Computed values

crystal  space group  theory  wavenumber of the lowest-lying optical phonon at the Brillouin zone centre (negative if imaginary) [cm^-1]
Pb2Hg2Se3Te  P3m1  PET-OMat-S (machine-learned potential)  15.77
ScCr2Ge2  I4/mmm  DFT (PBEsol)  43.52
CoPt3Pd4  C2/m  SevenNet-l3i5 (machine-learned potential)  57.21
CaOsF6  R-3m  DFT (PBEsol)  -57.20